Calculations on Ru2IrCo (#156) (+1% biaxial strain in the (0001) plane) with MACE-MPA-0 (machine-learned potential) yield a volume per atom of 13.6 Å^3/atom.
Calculations on TiWO5 (#38) with PBE yield a formation energy of -2.44 eV per atom.
Calculations on Sr2InPO6 (#225) with PBEsol yield a theoretical smallest direct gap of 1.440 eV.
Calculations on Au3Ag5 (#6) with WC yield a near-Fermi-level density of states (DOS, window half-width ≈ 0.2 eV) of 0.280 states/eV per atom.